DFT results

cyclo[CH(CH$_2$CH$_3$)CH$_2$CH$_2$CH$_2$CH$_2$]* + * → cyclo[C(CH$_2$CH$_3$)CH$_2$CH$_2$CH$_2$CH$_2$]* + H* over Ir(211) by RPBE//rev-vdW-DF2 (remark: not checked against measurements) → reaction energy relative to isolated adsorbed species, without coadsorbate interactions -0.19 eV
a-TiO$_2$ with a surface OH coverage of 4.1 per nm², reaction O-H* + Ti(NMe2)4 → O-Ti(NMe2)3* + HNMe2 (Ti(NMe2)4 = tetrakis(dimethylamido)titanium) at a full inhibitor layer of bis(dimethylamino)dimethylsilane (bound by SiMe2(NMe2)2 + H* → SiC4H12N* + C2H7N; 2.0 per nm²), less one molecule per cell,, 1.46 nm² of surface per supercell by rev-vdW-DF2//r2SCAN+rVV10 (remark: not checked against measurements; one patch of a glass that a learned potential made) → final-state energy with products adsorbed, relative to reactants at infinite separation -1.44 eV, reaction energy between isolated reactants and isolated products -0.91 eV
clean platinum (111) surface, reaction Ru(dmbd)(CO)3 → Ru(CO)3* + dmbd* (Ru(dmbd)(CO)3 = tricarbonyl(2,3-dimethylbutadiene)ruthenium), 1.07 nm² of surface per supercell by r2SCAN+rVV10 (remark: not checked against measurements; its electronic state is in doubt) → final-state energy with products adsorbed, relative to reactants at infinite separation -2.09 eV
bare Cu(111), reaction [CH3S]* + Hf(NMe2)4 → NMe2* + [CH3S]Hf(NMe2)3 (Hf(NMe2)4 = tetrakis(dimethylamido)hafnium) at a full inhibitor layer of methanethiol (bound by MeSH → CH3S* + ½ H2; 6.1 per nm²), 1.48 nm² cell by r2SCAN+rVV10 (remark: not checked against measurements; the separated products may be too high) → reaction energy between isolated reactants and isolated products 1.53 eV
Ta$_2$O$_5$ in the amorphous state, reaction Ta-O + HF → Ta-F + H-O of one molecule with one Ta-O bond, scission of a representative 1.84 Å bond, with 6 O around the attacked tantalum and 2 Ta subtending 145° at the leaving oxygen by rev-vdW-DF2 on r2SCAN+rVV10 geometries (remark: the same calculation in r2SCAN+rVV10 missed its lab check on reaction energies; a learned potential made the glass; other bonds change too; the search is unsure in glasses with a metal; the attacked bond doesn't fully break) → reaction energy ΔE referenced to the isolated molecule and the bare glass, negative if favorable 0.18 eV
Ru(0001) precovered with one monolayer of H in threefold fcc hollows, reaction HfCp(NMe2)3 → Hf(C5H5)(NMe2)2* + NMe2* (HfCp(NMe2)3 = (cyclopentadienyl)tris(dimethylamido)hafnium), 1.01 nm² of surface per supercell by rev-vdW-DF2//r2SCAN+rVV10 (remark: not checked against measurements) → final-state energy with products adsorbed, relative to reactants at infinite separation 0.23 eV
otherwise Cl-covered Si(001)-2×1 with rebonded SB steps, reaction Br* + H* → HBr(g) (recombinative desorption) at two neighbouring rebonded atoms at a step's foot (Si-Br and Si-H), 4.73 nm² cell by HSE06-D3(BJ)//r2SCAN+rVV10 with a ωB97M-V cluster correction (remark: not checked against measurements) → E$_{rxn}$, adsorbed final state, no desorption 2.89 eV
a-SiO$_2$ with a surface OH coverage of 4.1 per nm², reaction O-H* + Ru(tmm)(CO)3 → O-Ru(CO)3(tmm·H)* (Ru(tmm)(CO)3 = tricarbonyl(trimethylenemethane)ruthenium) at a full inhibitor layer of butanoic acid (bound by nPrCOOH + OH* → C4H7O2* + H2O; 3.4 per nm²), 1.45 nm² of surface per supercell by rev-vdW-DF2//r2SCAN+rVV10 (remark: not checked against measurements; one patch of a glass that a learned potential made; the slab has a lower form) → final-state energy with products adsorbed, relative to reactants at infinite separation 0.97 eV
Rh(CH$_2$CHCH$_2$)(CH$_2$CHCH)* dissociation into Rh(CH$_2$CHCH$_2$)* and CH$_2$CHCH* on Rh(111) by r2SCAN+rVV10//rev-vdW-DF2 (remark: this method puts whole depositions too far uphill; the slab's lower magnetic state isn't used) → reaction energy relative to isolated adsorbed species, without coadsorbate interactions 0.45 eV
the reaction CH3CCHC(CH3)O* → CH3CCHC(CH2)O* + H* on Mo(110) by optB88-vdW//rev-vdW-DF2 (remark: not checked against measurements) → reaction energy relative to isolated adsorbed species, without coadsorbate interactions -0.47 eV
the reaction CH3N(CH)CH2* → CH3N(CH)CH* + H* on Al/Ir-terminated IrAl(110) by rev-vdW-DF2 (remark: not checked against measurements) → reaction energy relative to isolated adsorbed species, without coadsorbate interactions -0.23 eV
CH$_3$NC(CH$_3$)NC* dissociation into CH$_3$CNCH$_3$* and CN* on the Al/Rh-terminated RhAl(110) surface by r2SCAN+rVV10//rev-vdW-DF2 (remark: not checked against measurements) → reaction energy relative to isolated adsorbed species, without coadsorbate interactions -0.31 eV
I loss from SiFI* to give SiF* and I* on the Si-terminated (10$\bar{1}$1) facet of hexagonal-phase MoSi$_2$ by r2SCAN+rVV10//rev-vdW-DF2 (remark: not checked against measurements; the surface itself rearranges) → reaction energy relative to isolated adsorbed species, without coadsorbate interactions -0.64 eV
the reaction CH3N(CH3)CHCHN(CH3)CH3* → CH3N(CH2)CHCHN(CH3)CH3* + H* on Ni-terminated δ-Ni2Si(100) (axes b < a < c) by RPBE//rev-vdW-DF2 (remark: not checked against measurements) → reaction energy relative to isolated adsorbed species, without coadsorbate interactions 0.15 eV
reaction RuCl* → Ru* + Cl* on Ru/Si-terminated CsCl-type RuSi(110) by optB88-vdW//rev-vdW-DF2 (remark: this method puts whole depositions too far uphill) → reaction energy relative to isolated adsorbed species, without coadsorbate interactions 0.83 eV
reaction Ta((CH3)3CN)(N(CH3)2)2* → Ta(N(CH3)2)2* + (CH3)3CN* on Al-terminated Al3Ta(110) by optB88-vdW//rev-vdW-DF2 (remark: this method puts whole depositions too far uphill) → reaction energy relative to isolated adsorbed species, without coadsorbate interactions 0.36 eV
splitting of chemisorbed SiClOCH(CH$_3$)$_2$ into adsorbed SiOCH(CH$_3$)$_2$ and a chlorine adatom on Si-terminated C54-type TiSi$_2$(111) by optB88-vdW//rev-vdW-DF2 (remark: not checked against measurements) → reaction energy relative to isolated adsorbed species, without coadsorbate interactions 0.39 eV
bond scission in adsorbed C$_2$H$_2$ yielding CHC* + H* on the Ni/Si termination of NiSi(010) (Miller indices for b < a < c) by rev-vdW-DF2 (remark: not checked against measurements) → reaction energy relative to isolated adsorbed species, without coadsorbate interactions 0.63 eV
amorphous Al2O3 with 7.2 OH per nm², reaction [C4H10O3P]* + Mo(cht)(CO)3 → [C4H10O3P]Mo(cht)(CO)2* + CO (Mo(cht)(CO)3 = tricarbonyl(cycloheptatriene)molybdenum) at a full inhibitor layer of butylphosphonic acid (bound by BuPO3H2 + OH* → PC4H10O3* + H2O; 5.4 per nm²), less one molecule per cell,, 1.11 nm² cell by ωB97M-V//r2SCAN+rVV10 (remark: not checked against measurements; one patch of a glass that a learned potential made; the reference layer relaxed to a lower form; the slab has a lower form) → final-state energy with products adsorbed, relative to reactants at infinite separation 0.89 eV
(01$\bar{1}$2) surface of InF$_3$, ligand transfer F* + Sn(acac)2 → acac* + SnF(acac), which hands acac to a top In atom (originally bonded to 6 F), periodic surface cell, 1.17 nm² in area by ωB97M-V//r2SCAN+rVV10 (remark: not checked against measurements) → ΔE (separated reactants → separated products) -0.63 eV
amorphous SiO2 with one OH group to six Si (modelled as Si36O75H6), reaction Si-OH + H2O → Si-OH + H2O of one molecule with one Si-OH bond, at one 1.61 Å bond picked as typical, with the attacked Si bonded to 4 O, and the leaving O to 1 H and 1 Si at an angle of 127° to the bond by rev-vdW-DF2 on r2SCAN+rVV10 geometries (remark: the same calculation in r2SCAN+rVV10 missed its lab check on reaction energies; the glass is a bond-switching model; an exchange, so it measures only a rearrangement of the glass) → energy change on reaction (starting from the free gas and the empty glass, by-product lost to the gas phase, negative if energetically favoured) 0.01 eV
a-SiN:H with 20 at.% H (Si$_{44}$N$_{62}$H$_{26}$ model), reaction Si-N + NH3 → Si-NH2 + H-N of one molecule with one Si-N bond, a single typical 1.75 Å bond between the attacked Si (bound to 4 N) and the leaving N (bound to 3 Si, angles to the bond 116° and 125°) by rev-vdW-DF2 on r2SCAN+rVV10 geometries (remark: the same calculation in r2SCAN+rVV10 missed its lab check on reaction energies; the glass is a bond-switching model; the attacked bond doesn't fully break) → reaction energy ΔE referenced to the isolated molecule and the bare glass, negative if favorable 2.00 eV
2×1-reconstructed Si(001), otherwise Cl-terminated, reaction Cl* + H* → HCl(g) (recombinative desorption) at the two atoms of one dimer (Si-Cl and Ge-H), slab model with a 2.36 nm² lateral cell by rev-vdW-DF2//r2SCAN+rVV10 (remark: not checked against measurements) → energy change of reaction, final state = separated products 2.31 eV, E$_{rxn}$, adsorbed final state, no desorption 1.69 eV, desorption energy of the gas-phase product 0.62 eV
the reaction Co(iPr-amd)* + O* → Co(CH3CH(CH2)NC(CH3)NCH(CH3)CH3)* + OH* on Co(0001), iPr-amd: N,N'-diisopropylacetamidinate by rev-vdW-DF2 (remark: this method puts whole depositions too far uphill) → reaction energy relative to isolated adsorbed species, without coadsorbate interactions 0.20 eV
a-HfO$_2$ with a surface OH coverage of 6.7 per nm², reaction Hf(NMe2)4 → HfC8H24N4(H)* (in which the surface's O-H bond parts, with what it took from the surface in brackets; Hf(NMe2)4 = tetrakis(dimethylamido)hafnium) at a full inhibitor layer of CF3COOH (bound by CF3COOH + OH* → C2O2F3* + H2O; 4.2 per nm²), less one molecule per cell,, 1.19 nm² of surface per supercell by HSE06-D3(BJ)//r2SCAN+rVV10 (remark: not checked against measurements; one patch of a glass that a learned potential made) → final-state energy with products adsorbed, relative to reactants at infinite separation -1.02 eV
amorphous Si3N4 with 4.3 NH2 and 4.3 NH per nm², reaction N-H* + Mo(NtBu)2(NMe2)2 → N-Mo(NtBu)2(NMe2)* + HNMe2 (Mo(NtBu)2(NMe2)2 = bis(tert-butylimido)bis(dimethylamido)molybdenum) at a full inhibitor layer of acetic acid (bound by AcOH + NH2* → C2H3O2* + NH3; 4.3 per nm²), 1.16 nm² cell by ωB97M-V//r2SCAN+rVV10 (remark: not checked against measurements; its edge-sharing tetrahedra may be unusually reactive; one patch of a glass that a learned potential made; the slab has a lower form) → final-state energy with products adsorbed, relative to reactants at infinite separation 0.57 eV, reaction energy between isolated reactants and isolated products 0.03 eV
the reaction Nb(CH3)3Cl2* → Nb(CH3)3Cl* + Cl* on Si-terminated NbSi2(10-12) by rev-vdW-DF2 (remark: this method puts whole depositions too far uphill) → reaction energy relative to isolated adsorbed species, without coadsorbate interactions -0.61 eV
Si$_{27}$C$_{18}$O$_{45}$H$_{54}$ model of organosilicate glass (SiCOH) with a methyl-to-silicon ratio of 2:3, reaction Si-O + H2O → Si-OH + H-O of one molecule with one Si-O bond, one site chosen for a low-lying TS, d(Si–O) = 1.61 Å, ∠Si–O–Si = 133°, 4 O on the attacked Si, 2 Si on the leaving O by r2SCAN+rVV10 (remark: this method missed its lab check on reaction energies; the glass is a bond-switching model) → reaction energy ΔE referenced to the isolated molecule and the bare glass, negative if favorable -0.18 eV
the reaction MoO2Cl2* + H* → MoO2Cl* + HCl* on Si-terminated Mo5Si3(110) by rev-vdW-DF2 (remark: this method puts whole depositions too far uphill) → reaction energy relative to isolated adsorbed species, without coadsorbate interactions 1.12 eV
elementary step CCHCHCHC* + * → CHCHC* + CHC* on Si-terminated TaSi$_2$(10$\bar{1}$2) by r2SCAN+rVV10//rev-vdW-DF2 (remark: not checked against measurements; the surface itself rearranges) → reaction energy relative to isolated adsorbed species, without coadsorbate interactions -0.72 eV
clean tungsten (110) surface, reaction Ru(tmm)(CO)3 → Ru(tmm)(CO)2* + CO* (Ru(tmm)(CO)3 = tricarbonyl(trimethylenemethane)ruthenium) at a full inhibitor layer of trimethoxy(propyl)silane (bound by Si(nPr)(OMe)3 → SiC5H13O2* + CH2O* + ½ H2; 2.0 per nm²), 1.48 nm² of surface per supercell by rev-vdW-DF2//r2SCAN+rVV10 (remark: not checked against measurements; a spectator ligand has slipped on or left its metal; other bonds change too; the inhibitors move aside, over an unknown barrier) → final-state energy with products adsorbed, relative to reactants at infinite separation 0.20 eV
decomposition of adsorbed CH$_2$CHC to adsorbed CHCHC and adsorbed H on silicon-terminated TiSi(210) (indexed with b < c < a) by RPBE//rev-vdW-DF2 (remark: not checked against measurements) → reaction energy relative to isolated adsorbed species, without coadsorbate interactions 0.37 eV